Simulation summary

With r²SCAN, we obtain for SnAu2Tb2 [P4/mbm, #127] a colour parameter L* of 82, a CIE a* of 0.00, a b* coordinate in CIELAB colour space of 5 and a chroma (C*ab) of 5.
Calculations on RuZr3 [Cmcm, #63] with r²SCAN yield a colour parameter L* of 79, a CIE a* of 1, a b* coordinate in CIELAB colour space of 0.00 and a chroma (C*ab) of 1.
With r²SCAN+rVV10, we obtain for AuAgSe4 [P21/m, #11] a colour parameter L* of 74, a CIE a* of -2, a b* coordinate in CIELAB colour space of -1 and a chroma (C*ab) of 2.
Calculations on Zr2GaTe4 [C2/m, #12] with r²SCAN+rVV10 yield a colour parameter L* of 60, a CIE a* of 12, a b* coordinate in CIELAB colour space of -2 and a chroma (C*ab) of 12.
With r²SCAN, we obtain for AuSb2P [Cm, #8] a colour parameter L* of 85, a CIE a* of 2, a b* coordinate in CIELAB colour space of -2 and a chroma (C*ab) of 2.
With r²SCAN, we obtain for LuRuB4 [Pbam] a colour parameter L* of 71, a CIE a* of 0.00, a b* coordinate in CIELAB colour space of -2 and a chroma (C*ab) of 2.
Calculations on OsTc [P-6m2, #187] with r²SCAN yield a colour parameter L* of 81, a CIE a* of 0.00, a b* coordinate in CIELAB colour space of -7 and a chroma (C*ab) of 7.
With r²SCAN, we obtain for InCuPtNi [F-43m, #216] a colour parameter L* of 81, a CIE a* of -1, a b* coordinate in CIELAB colour space of 7 and a chroma (C*ab) of 7.